Computed values

Mg2Hf2ZnCd3 (Fmmm) | DFT (PBEsol) | average DOS within approximately ±0.4 eV of the Fermi level: 0.434 states/eV per atom | formation energy referenced to the P4/mmm phases of MgHfZn<sub>2</sub> and MgHfCd<sub>2</sub>: 21.47 meV/atom